First-principles data

Within PBEsol, In$_2$SnGeTe$_4$ (P1, no. 1) is found to have a mean atomic volume of 28.8 Å³ per atom.